First-principles data

r²SCAN predicts that P on F's site in CaF2 in Fm-3m has a distance from the P atom to its nearest neighbour, Ca (charge -2) of 2.52 Å and a displacement of the P atom from the lattice site (charge -2) of 0.70 Å.